ordered Sn₀.₆Si₀.₄ in Imm2, #44
functional: SCAN
formation energy: 0.18 eV atom⁻¹

NaLiBaSnO₄ in I4̄, #82
functional: r2SCAN+D3(BJ)
mean electronic dielectric constant ε∞: 3.383
long-wavelength refractive index n∞ averaged over polarisation directions: 1.839
linear birefringence (e-ray index minus o-ray index): 0.022

SmNi2P2 in Fmmm, +1% biaxial strain in the (001) plane
functional: HSE06
theoretical electronic band gap: 0.00 eV

Ga2Al4P3Sb3 in P3m1
functional: PBEsol
remark: without LO-TO splitting
highest-frequency Γ mode without LO–TO splitting: 425 1/cm

ordered Cd₀.₂Zn₀.₈Se in R3m, #160, (0001) plane strained biaxially by -2.25%, remaining dimensions unchanged
functional: Stillinger-Weber (force field)
frequency of the lowest Γ-point optical mode (negative values denote imaginary frequencies): 40.37 1/cm

Sn₂HfSiO₈ in C2/m, #12
functional: PBEsol
formation energy: -2.42 eV atom⁻¹

La₂NiSn in R3m, #160
functional: RPA@r2SCAN
formation energy: -0.39 eV atom⁻¹

ScCoIr₂B₂ in Cccm, #66, (010) plane strained biaxially by +2%, remaining dimensions unchanged
functional: PET-OMat-S (machine-learned potential)
elastic strain energy: 15.79 meV/atom
half-trace of the in-plane stress tensor (compression negative): 9.932 GPa

RbMgAuSe₂ in Cmme, #67
functional: GW (G₀W₀@PBE)
theoretical minimum direct band gap: 3.139 eV

WCo₂ in Fd3̄m, #227
functional: HSE06
formation energy: 0.10 eV atom⁻¹

HfNb₄Mo in Amm2, #38
functional: r²SCAN
D_calc: 9.823 g cm⁻³
average nearest-neighbor distance: 2.792 angstrom
unit cell dimension a: 3.298 angstrom
unit-cell edge length b: 4.716 angstrom
c lattice constant: 14.04 angstrom
average distance d_avg from Hf to the 12 nearest atoms: 3.044 angstrom

MgZnP in C2/m
functional: HSE06
D_calc: 3.574 g cm⁻³
average nearest-neighbor distance: 2.503 angstrom
unit cell dimension a: 8.675 angstrom
unit-cell edge length b: 3.877 angstrom
c lattice constant: 6.764 angstrom
interaxial angle β in the conventional cell: 99.65 deg